DFT results

1. amorphous SiO₂ with 4.1 OH per 100 Å² of surface, reaction C2F3O2* + H* → CF3COOH at a full inhibitor layer of CF3COOH (bound by CF3COOH + OH* → C2O2F3* + H2O; 3.4 per nm²), 1.45 nm² cell: r2SCAN+rVV10 (remark: one patch of a glass that a learned potential made; the slab has a lower form) O–Si bond length of the newly formed bond in the product 1.65 Å
2. otherwise H-covered Si(111), reaction H2O(g) → OH* + H* (dissociative adsorption) at two neighbouring top atoms (bare Si and bare Si), 1.15 nm² cell: r2SCAN+rVV10 length of the newly formed O-Si bond in the product 1.66 Å, length of the newly formed H-Si bond in the product 1.49 Å